Simulation summary

r²SCAN+D3(BJ) run on LiAuSb in P4222 finished: heat of formation = -0.24 eV/atom
DFT (LDA) run on WAs2O7 in P21/c finished: volume = 13.6 Å3/atom
hybrid DFT (HSE06) run on Ge₂SiC in #187, pressurized to 4 GPa finished: calculated band-gap energy = 0.00 eV
LAK run on Th₃B₂C₃ in #10, ε_[001] = +2%, uniaxial finished: electronic DOS in a window of about ±0.2 eV centered on the Fermi energy = 0.288 states/eV per atom